Computed values

## bis(N,N'-diisopropylacetamidinato)manganese adsorbed on bare Cu(111), molecular adsorbate, areal density 0.67 nm⁻²
vdW-DF2 results
remark: partly dissociated, with a bond stretched by over 18%
minimum Mn-Cu distance between adsorbate Mn and surface Cu: 2.76 Å